Simulation summary

At the DD-PBE0 level, HgGaCl4 (P-1) shows a theoretical smallest direct gap of 5.250 eV.
At the GGA-PBEsol level, Cd6S5Se (C222, #21) shows a theoretical band gap of 0.90 eV.